DFT results

At the HSE level, SrLaAu2P2 (space group P-3m1) shows a lowest optical phonon at the zone centre (negative if imaginary) of 66.16 cm⁻¹.

At the N12 level, VAlCa2O6 (space group No. 225) (remark: doubtful) shows a mean electronic relative permittivity of 6.508 and a long-wavelength refractive index (mean over directions) of 2.551.

According to r2SCAN+rVV10, Al2CaS4 (space group No. 166) has a mean electron effective mass of 0.30 electron masses.

According to optB86b-vdW, GaAlIn2Sc8 (space group No. 44) (remark: doubtful: it includes the strain energy of another functional's geometry) has a formation energy of -0.41 eV per atom.